Simulation summary

Compound, Symmetry, Case, Method, Remark, Result
Ge3SiC, "Cm, No. 8", "(010)-oriented surface, 7.3 Å slab", r²SCAN, -, surface energy 1.09 J/m2
YFeGe2, "R-3m, No. 166", -, r²SCAN, not the ground state, net moment 0.50 μB/atom